second transition state in the aqueous cleavage of the Ge-Ge bond of Ge(OGeH3)(GeH3)2-GeH3 (a cluster model of germanium under its native oxide) by F⁻, 3 further explicit waters, etchant at 1 mol/L, direct path with no adduct; at this point: Ge-O forms and H transfer by B3LYP-D4/C-PCM → r(Ge–Ge_leaving) 4.379 Å, modulus of the imaginary frequency ω_i 1404 cm-1, internuclear distance of the nascent Ge–O bond 2.072 Å, forming bond–leaving group bond angle 40 degrees
second intermediate in the aqueous cleavage of the Ge-Ge bond of GeH(OH)2-GeH3 (a cluster model of germanium) by NH2O⁻, 3 further explicit waters, etchant at 1 mol/L, associative path; at this point: with the bond broken and a new group on the center by B3LYP-D4/C-PCM → r(Ge–Ge_leaving) 4.429 Å
first transition state in the aqueous cleavage of the Ge-Ge bond of Ge(GeH3)2(OH)-GeH3 (a cluster model of germanium) by HF2⁻ with NH4⁺, 3 further explicit waters, etchant at 1 mol/L, its parts already together, direct path with no adduct; at this point: Ge-F forms, Ge-Ge breaks and H transfer by B3LYP-D4/C-PCM → r(Ge–Ge_leaving) 3.767 Å, modulus of the imaginary frequency ω_i 37 cm-1, internuclear distance of the nascent Ge–F bond 1.834 Å, forming bond–leaving group bond angle 156 degrees
the second transition state in the aqueous cleavage of the Ge-Ge bond of GeH-Ge at a corner of a ten-atom cage cut from germanium and capped with H, as on a (111) face (a cluster model of germanium) by F⁻, 3 further explicit waters, etchant at 1 mol/L, direct path with no adduct; at this point: Ge-O forms and H transfer by B3LYP-D4/C-PCM → r(Ge–Ge_leaving) 4.409 Å, modulus of the imaginary frequency ω_i 1473 cm-1, internuclear distance of the nascent Ge–O bond 2.129 Å, forming bond–leaving group bond angle 40 degrees